DFT results

According to kinetic Monte Carlo on r2SCAN (VASP), O adsorbed on monolayer Rh on Ir(111) after exposure to 1000 L of O2 at 250 K has an oxygen surface coverage of 0.50 ML.